According to r²SCAN on HSE06 geometries, a rhodium interstitial defect (Rh_{i}) in diamond cubic Si (#227) (charge 0, spin 1/2, about C2v symmetry, nucleus: Si with 4 Si at 2.34 to 2.39 Å and 1 Rh at 2.50 Å, 2.5 Å from the atom with the most spin, mean of 2 alike) (remark: sensitive to the k-mesh; the isotropic part lacks core polarization) has a ²⁹Si isotropic hyperfine coupling constant of -17.7 MHz and a ²⁹Si anisotropic hyperfine parameter b (with A∥ = a + 2b) of -8.31 MHz.
According to r²SCAN on HSE06 geometries, Fe on Si's site in alpha-quartz SiO2 (P3221) (charge -1, spin 5/2, about C2 symmetry, nucleus: Si with 4 O at 1.58 to 1.63 Å, 3.15 Å from the atom with the most spin, mean of 2 alike) (remark: the isotropic part lacks core polarization) has a ²⁹Si isotropic hyperfine coupling constant of -6.69 MHz and a ²⁹Si anisotropic hyperfine parameter b (with A∥ = a + 2b) of -0.73 MHz.
At the HSE06 level, antisite silicon on the carbon sublattice (SiC) in 4H-SiC (#186) (4H polytype, charge +1, spin 1/2, on the quasi-cubic site of C, about C1 symmetry, nucleus: Si with 4 Si at 2.16 to 2.22 Å, part of the defect and with the most spin) (remark: the isotropic part lacks core polarization) shows a ²⁹Si isotropic hyperfine coupling constant of -1.83 MHz and a ²⁹Si anisotropic hyperfine parameter b (with A∥ = a + 2b) of -43.3 MHz.